With r²SCAN+rVV10, we obtain for YIn2GeTe4 (space group P2/m) a real dielectric function ε1(633 nm) of 14 and an imaginary part of the dielectric function at 633 nm of 24.
With r2SCAN meta-GGA, we obtain for Ba4Mg3In (space group P4/mmm) a real dielectric function ε1(633 nm) of -3.0 and an imaginary part of the dielectric function at 633 nm of 14.
Calculations on Ba2Zn3In5 (space group P-4m2) with r2SCAN meta-GGA yield a real dielectric function ε1(633 nm) of -5.6 and an imaginary part of the dielectric function at 633 nm of 22.
Calculations on ZnIn4Ga3 (space group C2/m) with r2SCAN meta-GGA yield a real dielectric function ε1(633 nm) of -44 and an imaginary part of the dielectric function at 633 nm of 27.
With r2SCAN meta-GGA, we obtain for Sc8Sb3PTe4 (space group R-3m) a real dielectric function ε1(633 nm) of 6.4 and an imaginary part of the dielectric function at 633 nm of 9.6.
Calculations on Sc2ZrPt9 (space group P4/mmm) with r2SCAN meta-GGA yield a real dielectric function ε1(633 nm) of 21 and an imaginary part of the dielectric function at 633 nm of 35.
With r2SCAN meta-GGA, we obtain for Sr3Pt2P3 (space group Cmcm) a real dielectric function ε1(633 nm) of 6.9 and an imaginary part of the dielectric function at 633 nm of 8.0.
With r2SCAN meta-GGA, we obtain for Mg4Pd2Ga3 (space group C2/m) a real dielectric function ε1(633 nm) of -14 and an imaginary part of the dielectric function at 633 nm of 19.
Calculations on NbMoCo6 (space group P-6m2) with r2SCAN meta-GGA yield a real dielectric function ε1(633 nm) of 10 and an imaginary part of the dielectric function at 633 nm of 50.
Calculations on Hf4PtAg (space group P4/mmm) with r2SCAN meta-GGA yield a real dielectric function ε1(633 nm) of 6.6 and an imaginary part of the dielectric function at 633 nm of 20.
With r2SCAN meta-GGA, we obtain for Y3Rh3Ga (space group Cmcm) a real dielectric function ε1(633 nm) of -2.4 and an imaginary part of the dielectric function at 633 nm of 17.
With r2SCAN meta-GGA, we obtain for Ag5Se (space group Cmmm) a real dielectric function ε1(633 nm) of -2.0 and an imaginary part of the dielectric function at 633 nm of 20.